DFT results

We ran DFT (PBEsol) on NiCu3AuZr [R3m] and found that its ZrAuCu4–ZrAuNi4 mixing energy (F-43m endmembers as reference) is -0.049 meV atom⁻¹.